Task: estimate the r²SCAN+D4 result for monoclinic InSH (Pm, #6) (uniaxially strained by +2% along [001], zero transverse strain).
Answer: hole mass (harmonic mean over directions) 2.625 m_e